DFT results

According to r2SCAN, interstitial Ta in MgAl2O4 spinel (Fd-3m) has a QTAIM charge of the Ta atom with the defect in the +5 charge state of 3.00 e, a QTAIM charge of the Ta atom with the defect in the +4 charge state of 2.53 e, a QTAIM charge of the Ta atom with the defect in the +3 charge state of 2.01 e, a QTAIM charge of the Ta atom with the defect in the +2 charge state of 1.45 e, a QTAIM charge of the Ta atom with the defect in the +1 charge state of 0.70 e and a QTAIM charge of the Ta atom with the defect in the 0 charge state of 0.11 e.